Computed values

Crystal & Space group & Theory & Result \\
\hline
rhombohedral CaTaN$_{2}$ & R$\bar{3}$m & PBEsol, quasi-harmonic to first order & direction-averaged linear CTE at 300 K from PBEsol 8.7 ppm/°C; mean linear CTE (300–1000 K, PBEsol) 10.1 ppm/°C; Grüneisen γ (PBEsol, 300 K) 1.94; thermal pressure coefficient αK_T at 300 K (PBEsol) 5.41 MPa/K \\
hexagonal RbHgAs & P6$_{3}$/mmc & PBEsol, quasi-harmonic to first order & direction-averaged linear CTE at 300 K from PBEsol 24.3 ppm/°C; Grüneisen γ (PBEsol, 300 K) 1.37 \\